Calculated properties

When 4-atom Nb nanocluster on ML h-BN (most stable flat-lying geometry) is calculated with r2SCAN+rVV10, the shortest Nb-Nb distance within the cluster is 2.40 Å, the shortest distance to a surface N atom is 2.26 Å, the net Bader charge on the cluster is 1.10 e, the net Hirshfeld spin moment on the cluster is 1.9 μB and the adhesion energy against the free cluster frozen in this shape (positive if bound) is 2.91 eV.
When a 4-atom Nb cluster on Cu(111) (lowest heaped or upright form) is calculated with r2SCAN+rVV10, the shortest Nb-Nb distance within the cluster is 2.52 Å, the shortest distance to a surface Cu atom is 2.51 Å, the net Bader charge on the cluster is 1.33 e, the net Hirshfeld spin moment on the cluster is 0.0 μB and the adhesion energy against the free cluster frozen in this shape (positive if bound) is 7.76 eV.